We ran r2SCAN on HSE06 geometries on a substitutional nickel impurity at the aluminum site in sapphire (Al$_2$O$_3$) (charge -2, spin 1/2, about C1 symmetry, nucleus: O with 3 Al at 1.78 to 1.86 Å and 1 Ni at 1.98 Å, 1.98 Å from the atom with the most spin) (remark: in a test radical the isotropic part was over 25% off the all-electron value) and found that its ¹⁷O isotropic hyperfine coupling constant is -10.3 MHz and its uniaxial hyperfine constant b of the oxygen-17 nucleus (A∥ = a + 2b) is -2.97 MHz.

We ran r2SCAN on HSE06 geometries on a substitutional aluminum impurity at the hafnium site neighboring a substitutional silicon impurity at the hafnium site in ferroelectric orthorhombic HfO$_2$ (charge 0, spin 1/2, about C1 symmetry, nucleus: O with 1 Al at 1.95 Å and 2 Hf at 2.25 to 2.41 Å, with the most spin) (remark: a lower, rearranged state exists; the electron may be partly the host's own; in a test radical the isotropic part was over 25% off the all-electron value) and found that its ¹⁷O isotropic hyperfine coupling constant is -91.1 MHz and its uniaxial hyperfine constant b of the oxygen-17 nucleus (A∥ = a + 2b) is -109 MHz.

We ran DD-PBE0 on HSE06 geometries on a substitutional tantalum impurity at the zirconium site neighboring a vacant oxygen site in monoclinic O$_2$Zr (charge 0, spin 1/2, on the O site with 4 Zr at a mean 2.21 Å, about C1 symmetry, nucleus: O with 4 Zr at 2.11 to 2.34 Å, 3.89 Å from the atom with the most spin) and found that its ¹⁷O isotropic hyperfine coupling constant is -2.52 MHz, its uniaxial hyperfine constant b of the oxygen-17 nucleus (A∥ = a + 2b) is -2.00 MHz, its oxygen-17 quadrupole coupling constant (QCC) is -1.27 MHz and its N↑ − N↓ in the atom's Voronoi cell is 0.020 electrons.